Within LDA, the (100) surface of CaMnRuGe2 (I-4m2, No. 119) (8.0 Å slab) (remark: doubtful: it includes the strain energy of another functional's geometry) is found to have an E_surf of 1.78 J/m2.
Within rVV10, a neutral Ga vacancy (site 5 of 8) in Ga8Te3Se3S2 (Cm) (32-atom cell) (remark: doubtful) is found to have a total spin moment per cell of 0.172 μB and a maximum spin magnetic moment on a single atom of 0.030 μB.
Within r2SCAN, indium substituting for zinc (site 2 of 2) in Zn2SnGeP4 (I-4, No. 82) (1/10 substitution) is found to have a unit-cell parameter a of 5.581 angstrom, a lattice constant c of 11.11 angstrom, an average distance from the dopant site to its 4 nearest neighbors of 2.550 angstrom and a volume change per atom of 1.911 %.
The (10-10) surface of Pd2Te3 (P-3m1) (10.6 Å film) was studied in HSE06, where its work function φ equals 4.86 eV.